Rh(CO)2 adsorbed on Rh(111) precovered with 2.5 I per nm², 1.57 nm² cell by optB88-vdW//rev-vdW-DF2 (remark: the same calculation in rev-vdW-DF2 missed its lab check on clean surfaces; a ligand is bound by another atom than usual; the clean surface's cell may differ in width) => weakening of adsorption relative to the clean surface (positive if weaker) -0.03 eV
SiHCl3 adsorbed on the Ni/Si-terminated (111) surface of NiSi precovered with 1.9 dmap per nm², 1.54 nm² cell, dmap: 1-dimethylamino-2-propoxide by optB88-vdW//rev-vdW-DF2 (remark: the same calculation in rev-vdW-DF2 missed its lab check on clean surfaces; the layer has a lower arrangement that the search missed; the clean surface's cell may differ in width) => weakening of adsorption relative to the clean surface (positive if weaker) -0.05 eV
Al(CH3)2 adsorbed on Al/Ni-terminated NiAl(110) precovered with 3.0 Me-amd per nm², 1.64 nm² cell, Me-amd: N,N'-dimethylacetamidinate by rev-vdW-DF2 (remark: this method missed its lab check on clean surfaces; the clean surface's cell may differ in width) => weakening of adsorption relative to the clean surface (positive if weaker) 0.43 eV
SiCl4/CoSi(100) (Co/Si termination, acac precoverage 2.6 × 10¹⁴ cm⁻²), 1.56 nm² cell, acac: acetylacetonate by rev-vdW-DF2 (remark: this method missed its lab check on clean surfaces; the clean surface's cell may differ in width; it binds differently on the clean surface) => weakening of adsorption relative to the clean surface (positive if weaker) 0.20 eV
RuCl2(CO)3* on B-precovered Ru(0001), 23.6 B nm⁻², surface cell area 1.02 nm² by rev-vdW-DF2 (remark: this method missed its lab check on clean surfaces; the surface itself rearranges; an adsorbed state may be short-lived; it may split as it lands; the layer has a lower arrangement that the search missed; the search may have missed a lower arrangement of the layer) => weakening of adsorption relative to the clean surface (positive if weaker) 2.23 eV